HSE06 gives a complex of carbon on a lattice site and gold on a lattice site (CSi–AuSi) in Si (charge -1, spin 1, about C3v symmetry, nucleus: Au with 1 C at 2.26 Å and 3 Si at 2.46 to 2.47 Å, part of the defect and with the most spin) a net spin on the atom (in its Voronoi cell) of 0.379 electrons, a net s spin on the atom (in its PAW sphere) of -0.006 electrons, a net p spin on the atom (in its PAW sphere) of 0.141 electrons and a net d spin on the atom (in its PAW sphere) of 0.119 electrons. r2SCAN on HSE06 geometries predicts that iron incorporated on the silicon sublattice (FeSi) in 4H-SiC (4H polytype, charge -1, spin 5/2, on the hexagonal site of Si, about C3v symmetry, nucleus: Fe with 4 C at 2.00 to 2.01 Å, part of the defect and with the most spin) has a net spin on the atom (in its Voronoi cell) of 3.774 electrons. PBEsol on HSE06 geometries gives a complex of nitrogen incorporated on the oxygen sublattice and nitrogen incorporated on the oxygen sublattice (NO–NO) in monoclinic HfO₂ (charge +2, spin 1, on the O site with 3 Hf at a mean 2.08 Å and the O site with 3 Hf at a mean 2.08 Å, about C1 symmetry, nucleus: Hf with 6 O at 2.06 to 2.22 Å and 1 N at 2.26 Å, 2.26 Å from the atom with the most spin) a net spin on the atom (in its Voronoi cell) of 0.038 electrons. HSE06 gives C on N's site next to C on Si's site in beta-Si3N4 in P63/m (charge +2, spin 1/2, on the N site with 3 Si at a mean 1.73 Å, about Cs symmetry, nucleus: Si with 3 N at 1.73 to 1.77 Å and 1 C at 1.95 Å, 1.95 Å from the atom with the most spin) a net spin on the atom (in its Voronoi cell) of -0.011 electrons, a net s spin on the atom (in its PAW sphere) of -0.006 electrons, a net p spin on the atom (in its PAW sphere) of -0.012 electrons and a net d spin on the atom (in its PAW sphere) of 0.003 electrons. DD-PBE0 on HSE06 geometries predicts that Ge on Si's site next to interstitial O in alpha-quartz SiO2 in P3221 (charge -1, spin 1/2, about C1 symmetry, nucleus: Si with 4 O at 1.60 to 1.62 Å, 4.25 Å from the atom with the most spin) has a net spin on the atom (in its Voronoi cell) of -0.001 electrons. PBEsol on HSE06 geometries gives a gallium-site vacancy (VGa) in GaP (charge -1, spin 1, about C3v symmetry, nucleus: Ga with 4 P at 2.34 to 2.37 Å, 2.34 Å from the atom with the most spin, mean of 3 alike) a net spin on the atom (in its Voronoi cell) of 0.009 electrons. r2SCAN on HSE06 geometries gives a germanium interstitial (Geᵢ) in zinc-blende SiGe (an ordered alloy, charge +1, spin 1/2, about Cs symmetry, nucleus: Si with 4 Ge at 2.42 to 2.44 Å, 2.84 Å from the atom with the most spin) (remark: this charge is never the stable one) a net spin on the atom (in its Voronoi cell) of 0.010 electrons. DD-PBE0 on HSE06 geometries gives manganese incorporated on the gallium sublattice (MnGa) in GaN (charge 0, spin 2, about C3v symmetry, nucleus: Ga with 4 N at 1.93 to 1.96 Å, 3.19 Å from the atom with the most spin, mean of 6 alike) a net spin on the atom (in its Voronoi cell) of 0.011 electrons. DD-PBE0 on HSE06 geometries gives a complex of an oxygen interstitial and silicon incorporated on the gallium sublattice (Oᵢ–Si(Ga)) in beta-Ga₂O₃ in No. 12 (charge 0, spin 1/2, on the Ga site with 4 O at a mean 1.84 Å, about C1 symmetry, nucleus: Si with 5 O at 1.69 to 1.76 Å, part of the defect, 1.7 Å from the atom with the most spin) (remark: this charge is never the stable one) a net spin on the atom (in its Voronoi cell) of -0.013 electrons. r2SCAN on HSE06 geometries gives boron incorporated on the silicon sublattice (BSi) in sinoite (Si₂N₂O) (charge +1, spin 1, about C1 symmetry, nucleus: Si with 1 O at 1.61 Å and 3 N at 1.70 to 1.82 Å, 3.4 Å from the atom with the most spin, mean of 2 alike) a net spin on the atom (in its Voronoi cell) of -0.007 electrons. r2SCAN on HSE06 geometries predicts that a complex of a phosphorus-site vacancy and an indium-site vacancy (VP–VIn) in InP (charge +1, spin 1/2, about Cs symmetry, nucleus: P with 3 In at 2.55 to 2.56 Å, with the most spin) has a net spin on the atom (in its Voronoi cell) of 0.689 electrons.